Computed values

With r2SCAN+U, we obtain for Cs15Na5CoMo9O40 (P1, No. 1) a formation energy of -2.1 eV/atom.
With r2SCAN+rVV10, we obtain for CsGaAs4 (Pnma, No. 62) a ρ_calc of 5.06 g cm⁻³, a decomposition energy (negative if stable) of 10 meV atom⁻¹ and an atomisation energy per atom of 3.09 eV/atom.
With r2SCAN+rVV10, we obtain for Al7As4PS3 (Pmc21) an elastic shear modulus of 33 GPa and a modulus of elasticity in tension of 83 GPa.
With r2SCAN, we obtain for Co3RuPd2 (P4mm, No. 99) a ρ_calc of 10.48 g cm⁻³, a decomposition energy (negative if stable) of 80 meV atom⁻¹, an atomisation energy per atom of 4.71 eV/atom and a total DOS at the Fermi energy of 0.62 per eV per atom.